DFT results

V-Pt-Pd compound V5Pt4Pd [P4/mmm, no. 123] by r2SCAN meta-GGA → ΔEf -0.54 eV atom⁻¹
TaRu3Si2 [P4/mmm] by HSE06 hybrid DFT (remark: doubtful: it includes the strain energy of another functional's geometry) → ΔEf -0.73 eV atom⁻¹
Ta2C (tantalum carbide) [P-31m, no. 162] by r²SCAN+SOC (remark: doubtful: it includes the strain energy of another functional's geometry) → ΔEf -0.68 eV atom⁻¹; vs measured: Ta2C (P-3m1): formation enthalpy -210 kJ/mol (298.15 K)
IrSnS4 (iridium tin sulfide) [P2/m, no. 10] by HSE06+D3(BJ) (remark: doubtful: it includes the strain energy of another functional's geometry) → ΔEf -0.55 eV atom⁻¹
Mo-Ir compound MoIr2 [I4_1/amd, no. 141] by r²SCAN+SOC (remark: doubtful: it includes the strain energy of another functional's geometry) → ΔEf -0.28 eV atom⁻¹
Rh6Al6Si2Ge [R-3] by MS0 (remark: doubtful: it includes the strain energy of another functional's geometry) → ΔEf -0.80 eV atom⁻¹
ZrTe [P4/nmm] by rVV10 → ΔEf -0.80 eV atom⁻¹
AgAuO2 (silver gold oxide) [P2_1/m, no. 11] by BEEF-vdW (remark: doubtful: it includes the strain energy of another functional's geometry) → ΔEf -0.04 eV atom⁻¹
Sc4Zn6SiGe [Fmm2] by PET-MAD-S 1.6 (machine-learned potential) → ΔEf -0.54 eV atom⁻¹
Ca-Mg-Co-Rh compound Ca4Mg2CoRh3 [C2, no. 5] by MACE-MPA-0 (machine-learned potential) → ΔEf -0.30 eV atom⁻¹
Mg4Rh5Ge [P4/mmm] by r2SCAN meta-GGA → ΔEf -0.53 eV atom⁻¹
Co-Pd-Ni compound Co3Pd3Ni [R3m, no. 160] by r2SCAN meta-GGA → ΔEf 0.05 eV atom⁻¹
Mn-Fe-Sn compound MnFeSn4 [I422, no. 97] by DFT-LDA (remark: doubtful: it includes the strain energy of another functional's geometry) → ΔEf -0.04 eV atom⁻¹
As9SeS5 [Cm, no. 8] by rev-vdW-DF2 → ΔEf -0.08 eV atom⁻¹
In3AlP4 [R-3m] by HSE06 hybrid DFT (remark: doubtful: it includes the strain energy of another functional's geometry) → ΔEf -0.09 eV atom⁻¹
Nb-Pd compound Nb5Pd2 [I4/mmm, no. 139] by r2SCAN meta-GGA → ΔEf -0.20 eV atom⁻¹